First-principles data

Formula, Symmetry, System, Theory, Enthalpy of formation [eV atom⁻¹]
Au2Ag2Pt, P2/c, periodic 2/2 multilayer, DFT (PBE), -0.03
In2CuAgSe4, I-4, -, DFT (PBE), -0.43